Calculated properties

formula & system & theory & narrowest Cl–Ga–O angle [degrees] & max. bond angle Cl-Ga-O [degrees] & ∠N–Ga–O [degrees] \\
\hline
gaseous GaCl2(dmae) & name: dichloro(2-dimethylaminoethoxo)gallium & ωB97X-D3(BJ) & 116 & 119 & 89 \\